r2SCAN gives an In atom (bonded to 5 O; 3.67 Å from the defect) at an O vacancy holding one H (charge +1; as H on metal; the missing O was bonded to 2 In and 2 Zn; nearest metals Zn at 1.8 Å, Zn at 2.0 Å, In at 2.1 Å, In at 3.0 Å and In at 3.7 Å) in amorphous indium zinc oxide with an atomic In:Zn ratio of 2:1 (remark: such values missed their lab check, which had only other elements; a learned potential made the glass; includes a lasting rearrangement of the glass) a C_Q(¹¹⁵In) of 164 MHz and an EFG tensor asymmetry of 0.14.